Calculated properties

crystal, functional, remark, Allen–Feldman κ at 600 K [W/(m K)]
amorphous Zr₁₃.₈Hf₈.₂Ti₈.₂Ta₂.₆O₆₇.₁, r2SCAN+rVV10, a learned potential made the glass; this method failed its lab check; its conductivities tend to be low, 1.07